DFT results

Ta_3 cluster on the bare buckled-dimer Si(100) surface in its p(2×2) cell, unreacted with the surface by r²SCAN+rVV10 (remark: this method missed its lab check; an atom lies within the surface; rests on an intact structure that is metastable against reacting with the surface; the flat form isn't level) => energy of the heaped or upright form less the flat-lying form 1.78 eV
a 4-atom Ni cluster on monolayer WS2, unreacted with the surface by HSE06+D3(BJ)//r²SCAN+rVV10 (remark: the same calculation in r2SCAN+rVV10 missed its lab check) => energy of the heaped or upright form less the flat-lying form -0.13 eV